Computed values

amorphous indium gallium zinc oxide with an atomic ratio of In:Ga:Zn = 5:1:6, O atom (bonded to 3 In and 1 Zn; 3.76 Å from the defect) at an O vacancy holding one H (charge -1; as H on metal; the missing O was bonded to 1 In and 2 Zn; nearest metals Zn at 1.9 Å, Zn at 2.0 Å, In at 2.4 Å, In at 2.7 Å and Zn at 2.8 Å); LAK on r2SCAN geometries (remark: such values missed their lab check; a learned potential made the glass; metals trap two of the electrons, and in HSE06 such forms are almost never as stable as charge +1); C_Q (e²qQ/h) of ¹⁷O 1.19 MHz
α-cristobalite SiO2(101) with 4.9 single silanols per nm², etch step (*O)3Si(OH) + HF(g) + NH3(g) → (*O)3SiF + H2O(g) + NH3(g) (HF replacing OH, with NH3 as the proton's relay), 1.63 nm² cell; r2SCAN+rVV10 (remark: a proton is already shared or passed in the adsorbed state; other bonds change too); ZPVE correction to the pre-reaction co-adsorption energy of both molecules 0.27 eV
near-interface oxygen vacancy in a-Y2O3/a-SiO2, 2.7 Å into the amorphous Y2O3 from interface 1, at a site bonded to 4 Y, Fermi level at the VBM of amorphous Y2O3, against O2 molecules; HISS (remark: one site in one model; the defect moves or rebonds away from this site; a lower structure may be missing; not checked against measurements); formation energy of the defect with charge q = +2 -2.40 eV
the reaction SiH3SiH2SiH2* → SiH2SiH2* + SiH3* on Co/Si-terminated CoSi2(110); harmonic transition-state theory on r2SCAN+rVV10//rev-vdW-DF2 (remark: the same calculation in rev-vdW-DF2 missed its lab check on barriers; the barrier may be far too high, as the path may not begin at the reactant's lowest pose; no saddle, as the path falls straight to the products); lg(k_rev/s⁻¹) at 300 °C, site-normalised, unit coverages 0.2
α-Al2O3, Si–Zr complex (Si_Al–Zr_Al), charge -1, spin 1/2, about C1 symmetry, nucleus: Si with 3 O at 1.74 to 1.76 Å, part of the defect, 2.5 Å from the atom with the most spin; PBEsol on HSE06 geometries (remark: this charge is never the stable one; the isotropic part lacks core polarization); isotropic hyperfine interaction with the ²⁹Si nucleus 68.2 MHz; A_dip(²⁹Si) (A∥ = A_iso + 2A_dip) -1.60 MHz
reaction Co(tmeda)Cl2(g) + CH3CH2OH(g) → Co(s) + tmeda(g) + CH3CHO(g) + 2 HCl(g), tmeda: tetramethylethylenediamine; r2SCAN+rVV10//rev-vdW-DF2 (remark: this method missed its lab check, putting depositions too far uphill); ΔE_el for the reaction 2.51 eV; reaction free energy ΔG(T = 200 °C, p_i = 1 bar for each gas) 0.82 eV; reaction free energy ΔG(T = 300 °C, p_i = 1 bar for each gas) 0.54 eV; reaction free energy ΔG(T = 400 °C, p_i = 1 bar for each gas) 0.26 eV
amorphous indium gallium zinc oxide with an atomic ratio of In:Ga:Zn = 4:1:1, O atom (neighbours Zn at 1.91 Å (which has 4 O), In at 2.06 Å (5 O), In at 2.19 Å (4 O); 3.68 Å from the defect) at an O vacancy holding one H (charge -1; as H on metal; the missing O was bonded to 3 In and 1 Zn; nearest metals In at 1.9 Å, Zn at 2.2 Å, In at 2.3 Å, In at 2.5 Å and Ga at 3.2 Å); r2SCAN (remark: such values missed their lab check; a learned potential made the glass; it may ionize in a larger cell; metals trap two of the electrons, and in HSE06 such forms are almost never as stable as charge +1); C_Q (e²qQ/h) of ¹⁷O 4.45 MHz; quadrupole asymmetry parameter η 0.48
fluorinated anatase TiO2(101), with 5.2 terminal F and 5.2 bridging F per nm², after adsorbing 0.9 HF per nm², removal of one surface atom as TiF4(g), 1.16 nm² cell; r2SCAN+rVV10 (remark: not checked against measurements; an upper bound); energy of removal at the most favourable site found, using surface ligands where any are needed 2.18 eV
ordered Hf0.5Zr0.5O2 [Pc], F–Y complex (F_O–Y_Zr), polar orthorhombic phase, Hf and Zr in alternate (001) planes, charge +1, spin 1/2, on the O site with 1 Hf and 2 Zr at a mean 2.11 Å, about C1 symmetry, nucleus: O with 2 Hf at 2.05 to 2.29 Å and 1 Zr at 2.17 Å, 2.39 Å from the atom with the most spin; PBEsol on HSE06 geometries (remark: a lower, rearranged state exists); isotropic part of the ¹⁷O hyperfine tensor -20.0 MHz; uniaxial hyperfine constant b of the oxygen-17 nucleus (A∥ = a + 2b) -41.2 MHz; eQV_zz/h at the ¹⁷O nucleus -3.92 MHz; net spin within the atom's Voronoi cell 0.267 electrons
AlH2F(ads) → AlHF(ads) + H(ads) on Al-terminated NiAl(100); harmonic transition-state theory on optB88-vdW//rev-vdW-DF2 (remark: the same calculation in rev-vdW-DF2 missed its lab check on barriers); log₁₀ of the forward rate constant k_f (s⁻¹) at 200 °C 9.5; log₁₀ of the forward rate constant k_f (s⁻¹) at 300 °C 10.2; log₁₀ of the forward rate constant k_f (s⁻¹) at 400 °C 10.7; lg(k_rev/s⁻¹) at 300 °C, site-normalised, unit coverages 8.4; reactive sticking coefficient at 300 °C (log10) 0.0
m-HfO2(001) on a-SiO2, O atom (bonded to 2 Hf at 1.92 to 1.95 Å with an angle of 131°; 5.0 Å from the defect's centre; 0.2 Å into the monoclinic HfO2 from the interface) at interstitial H (charge -1; 1.5 Å into the amorphous SiO2 from the interface) in a stack; HSE06 ΔSCF (remark: atoms' shifts narrowly missed their lab check; one small model of the interface; atoms move off their sites); O 1s CLS vs. the average BE in the defect-free m-HfO2 interior -1.49 eV
oxygen vacancy with incorporated nitrogen near the interface between amorphous HfO2 and the amorphous InGa3Zn2O8 beneath it, 1.4 Å into the amorphous InGa3Zn2O8 from interface 1; HSE06 (remark: one site in one model; a metastable level; the glass itself may hold the carrier; includes a wider rearrangement of the stack; an unsure charge correction; this method missed its lab check); +2/+1 trap level above the valence band edge of amorphous InGa3Zn2O8 2.47 eV
gas-phase ligand exchange between Ti(CH3)Br3 and Al(CH3)3 to form Ti(CH3)2Br2 and Al(CH3)2Br; ωB97M-V//ωB97X-D3(BJ) (remark: not checked against measurements; a lower saddle may exist); enthalpy of the singlet transition state for step 2 of 2 relative to the separated reactants at 298 K -9.9 kJ mol⁻¹
GaAlSb2 [P-4m2], Mg on Al's site, an ordered alloy, in the growth that favours it most, with chemical potentials relative to the elements of -0.82 eV for Mg and -0.48 eV for Al; r2SCAN+rVV10 with HSE06 band edges (remark: not checked against measurements); defect formation energy at the valence band maximum (q = -1) 1.01 eV; E_form (E_F at midgap) 0.46 eV
a-HfO2/a-Al2O3 stack, Hf atom (bonded to 6 O at 2.02 to 2.41 Å; 2.2 Å from the defect's centre; 3.6 Å into the amorphous HfO2 from the interface) at an O vacancy (charge 0; 5.1 Å into the amorphous HfO2 from the interface) in a stack; PBEsol ΔSCF on HSE06 geometries (remark: atoms' shifts narrowly missed their lab check; one small model of the interface; the frozen core made Hf's shifts 21% too large in test molecules); Hf 4f BE shift vs. the same atom without the defect -0.35 eV; Hf 4f chemical shift due to initial-state effects, relative to the same atom in the defect-free system -0.02 eV; contribution of final-state screening to the hafnium 4f XPS shift compared with the same atom without the defect -0.33 eV
ScAl [Pm-3m], W on Sc's site, rich limits set by the pure elements or spontaneous vacancies, ignoring other compounds; PBEsol on r2SCAN geometries (remark: not checked against measurements); W impurity formation energy in the Sc-rich limit, referenced to bulk W 2.33 eV; W impurity formation energy in the Al-rich limit, referenced to bulk W 1.40 eV